When an ultrathin sheet of ordered Mo<sub>0.5</sub>W<sub>0.5</sub>S<sub>2</sub> (+3% uniaxial strain in its plane, at right angles to a shortest lattice vector) is calculated with PBE, the unit-cell edge length a is 3.165 Å, the cell length b is 5.684 Å, the avg. NN distance r<sub>NN</sub> is 2.416 Å, the separation of the outermost nuclei along the surface normal is 3.110 Å, the smallest first-neighbour distance of sulfur is 2.415 Å and the first-shell S bond distance (max.) is 2.451 Å. When the scandium manganese iron oxide Sc<sub>2</sub>MnFeO<sub>6</sub> (space group #146) is calculated with RPBE, the electronic density of states near the Fermi level (within about 0.2 eV) is 0.368 states/eV per atom, the spin polarisation near the Fermi level is -100 % and the maximum local spin moment is 3.691 μ_B. When intermetallic PdFe<sub>3</sub> (space group #65) is calculated with LAK (remark: doubtful: it includes the strain energy of another functional's geometry), the enthalpy of formation is 0.14 eV atom⁻¹. When ordered Sn<sub>0.25</sub>Ge<sub>0.5</sub>Si<sub>0.25</sub>O<sub>2</sub> (space group #44) (+3% biaxial strain in the (100) plane) is calculated with HSE06+D3(BJ), the computed minimum direct band gap is 3.009 eV. We ran PBE on ordered Mg<sub>0.5</sub>Hg<sub>0.25</sub>Zn<sub>0.25</sub>O (space group #99) (P4mm order with 29% unlike pairs) and found that its unit-cell edge length a is 3.011 Å, its unit-cell parameter c is 10.40 Å, its volumetric mass density is 6.666 g cm⁻³ and its avg. NN distance r<sub>NN</sub> is 2.077 Å. When an ultrathin sheet of hafnium tin selenide HfSnSe<sub>10</sub> is calculated with LDA, the electronic density of states near the Fermi level (within about 0.2 eV) is 0.174 states/eV per atom. We ran LDA on ordered W<sub>0.75</sub>Mo<sub>0.25</sub>Se<sub>2</sub> (space group #187) and found that its atomic volume is 19.6 Å³/atom. We ran PBEsol on β-platinum(IV) oxide (space group #58) (+2.4% biaxial strain in the (001) plane) and found that its strain energy per atom is 13.64 meV per atom and its direction-averaged in-plane stress σ<sub>ip</sub> (positive for tension) is 8.319 GPa. When Sn<sub>2</sub>Si<sub>4</sub>C<sub>3</sub>Ge<sub>3</sub> (space group #156) is calculated with PBEsol, the electronic density of states near the Fermi level (within about 0.4 eV) is 0.116 states/eV per atom. When ScAlO<sub>3</sub> (scandium orthoaluminate) (space group #161) is calculated with r2SCAN (remark: doubtful: it includes the strain energy of another functional's geometry), the enthalpy of formation is -3.58 eV atom⁻¹. We ran r2SCAN+D3(BJ) on the tantalum vanadium oxide TaVO<sub>5</sub> (space group #31) and found that its computed electronic band gap is 2.03 eV. We ran PBEsol on the thallium chromium telluride TlCrTe<sub>2</sub> (space group #123) and found that its volumetric mass density is 8.293 g cm⁻³, its avg. NN distance r<sub>NN</sub> is 3.232 Å, its unit-cell edge length a is 5.520 Å, its unit-cell parameter c is 3.361 Å and its mean bond length between the Cr site and its 10 nearest neighbours is 3.258 Å. We ran PBE+D3(BJ) on a sheet of CdMgCl4 and found that its electron affinity χ is 3.99 eV. When the lithium zinc carbide LiZnC<sub>12</sub> (space group #191) is calculated with PBEsol (remark: doubtful: it relaxed to a cell whose proportions differ from the given one's by over 8%), the atomic volume is 11.6 Å³/atom. When the titanium molybdenum nitride Ti<sub>3</sub>MoN<sub>2</sub> (space group #5) is calculated with PBEsol, the atomic volume is 12.2 Å³/atom. When the indium gallium aluminum phosphide In<sub>3</sub>GaAl<sub>2</sub>P<sub>6</sub> (space group #156) (+3.38% shear strain between [11-20] and [0001]) is calculated with GFN1-xTB (tight binding), the strain energy per atom is 2.289 meV per atom and the σ<sub>shear</sub> is 0.903 GPa. We ran SevenNet-l3i5 (machine-learned potential) on the aluminum gallium arsenide Al<sub>2</sub>GaAs<sub>3</sub> (space group #119) (+2% biaxial strain in the (110) plane) and found that its atomic volume is 24.2 Å³/atom. When rhombohedral BiAlO<sub>3</sub> (at 10 GPa) is calculated with PBEsol, the atomic volume is 10.4 Å³/atom. We ran MACE-MPA-0 (machine-learned potential) on HfW2TiSi8 (space group Amm2) (remark: doubtful: it relaxed to a cell whose proportions differ from the given one's by over 8%) and found that its modulus of rigidity (Hill average) is 50.00 GPa and its E<sub>Hill</sub> is 134.0 GPa. We ran PET-OMat-S (machine-learned potential) on GeTi2VO8 (space group Cmm2) and found that its atomic volume is 10.4 Å³/atom. We ran PET-OMAD-S+D3(BJ) (machine-learned potential) on the scandium yttrium aluminum nitride Sc<sub>2</sub>Y<sub>2</sub>AlN<sub>5</sub> (space group #160) (remark: without LO-TO splitting) and found that its highest Γ-point phonon frequency is 665 cm-1. We ran vdW-DF-cx on intermetallic AuPdSn<sub>2</sub> (space group #164) and found that its computed electronic band gap is 0.00 eV. When the calcium molybdenum chromium oxide Ca<sub>4</sub>MoCr<sub>3</sub>O<sub>12</sub> (space group #1) is calculated with PBE+U, the maximum local spin moment is 2.840 μ_B. We ran PET-OMAD-S (machine-learned potential) on NaMoSO (space group #160) (+2% biaxial strain in the (0001) plane) and found that its atomic volume is 13.7 Å³/atom.